DFT results

According to DFT (r2SCAN), Sc5Au2Sb [I4/mcm] has an average Bader volume of Sc of 13.3 Å³, an average Bader volume of Au of 32.7 Å³ and an average Bader volume of Sb of 40.3 Å³.

According to r2SCAN+rVV10, AuInS₂ [Ibam] has an average Bader volume of Au of 25.9 Å³, an average Bader volume of In of 17.8 Å³ and an average Bader volume of S of 25.8 Å³.